BLYP run on TiRuO4 (P2_1/c), P = 2.5 GPa finished: total magnetic moment per atom = 0.04 μB per atom
PBE run on Ag3CdNiSe4 (P-43m) finished: density of states within about 0.2 eV of the Fermi energy = 0.706 states/eV per atom, spin polarization near EF = 6.32 %, maximum site-projected spin moment = 0.670 μB
PBEsol run on PtInAl (F-43m), +2.4% biaxial strain in the (001) plane finished: theoretical density = 9.413 g cm⁻³, average nearest-neighbour interatomic distance = 2.684 Å, shortest Pt–neighbor distance in the first coordination shell = 2.684 Å, maximum distance from Pt to its first-shell neighbors = 2.684 Å, ε⊥ (normal to the (001) plane) = -2.852 %
PET-OMAD-S (machine-learned potential) run on ordered GaTe0.6S0.4 (I4/mmm) (remark: without LO-TO splitting) finished: top zone-centre optical mode = 245 1/cm
PBEsol run on TaGe (I-4m2) finished: volume = 17.5 Å^3/atom
HSE06@PBE run on ordered Cd0.5Hg0.5S (R3m), -0.5% [11-20] uniaxial strain finished: theoretical energy band gap = 0.97 eV
HSE06 run on zirconium diselenide, sheet finished: ionization potential (IP) = 6.00 eV
PBE run on ordered Sn0.25Ge0.25Si0.5O2 (C2) (remark: doubtful: it includes the strain energy of another functional's geometry) finished: E_form = -2.00 eV atom⁻¹
PBE run on PbRuS4 (Cmmm) finished: theoretical density = 5.323 g cm⁻³, average nearest-neighbour interatomic distance = 2.416 Å, a = 8.369 Å, lattice parameter b = 8.383 Å, length of lattice vector c = 3.882 Å, mean radius of the first coordination shell around the sulfur site = 2.576 Å
PBE+D3(BJ) run on ordered In0.75Ga0.25Se (P3m1), +0.5% [0001] uniaxial strain finished: harmonic average of the effective mass of holes over crystal directions = 0.132 m0
PW91 run on ordered Ga0.8Al0.2P0.8As0.2 (Imm2) finished: harmonic average of the effective mass of holes over crystal directions = 0.220 m0
r²SCAN run on PtAu (R-3m) finished: density of states within about 0.2 eV of the Fermi energy = 0.529 states/eV per atom, average Fermi velocity = 6.988 10⁵ m/s